InGa2PAs2 (space group P3m1), (11-20) surface, 10.3 Å film / PBE / average nearest-neighbor distance 2.468 angstrom / vertical distance between the film's topmost and bottommost nuclei 9.232 angstrom / shortest interatomic contact 2.371 angstrom
Hf2Ag (space group I4/mmm) / PBE / mean atomic volume 20.7 Å³ per atom
BaO5PbS (space group Cm, No. 8) / r2SCAN / conduction-band effective mass 0.92 m0
GeSiW (space group I4mm, No. 107), (110) face, 13.9 Å film / PET-OMat-S (machine-learned potential) / surface energy σ 1.69 J m⁻²
Ag4Li4O3S (space group Imm2, No. 44) / PBE / ρ 4.736 g cm⁻³ / average nearest-neighbor distance 2.044 angstrom / lattice parameter along the a axis 3.967 angstrom / b 9.591 angstrom / lattice constant c 9.940 angstrom / average distance from O to its 6 nearest neighbors 2.085 angstrom
Cs2S3 (space group Cmc21), (100) surface, 3.9 Å film / PET-MAD-S 1.6 (machine-learned potential) / surface energy σ 0.24 J m⁻²
NaNO2 (space group Imm2), (110) surface, 12.1 Å film / PBE / CBM depth below vacuum 3.35 eV
PdNi7Ge4Si4 (space group Pm), Pb substituting for Ge (next to 6 Ni and 2 Si), 12.5% Pb / AM05 / density of states within about 0.4 eV of the Fermi energy 0.324 states/eV per atom